Simulation summary

Q: What does r²SCAN give for Ru at the In position (Ru_In) in chalcopyrite copper indium diselenide (1/8 substitution)?
A: The calculated energy gap between occupied and unoccupied states is 0.000 eV.

Task: estimate the r²SCAN result for Re at the Si position (Re_Si) in C40 chromium disilicide (1/18 substitution).
Answer: calculated energy gap between occupied and unoccupied states 0.000 eV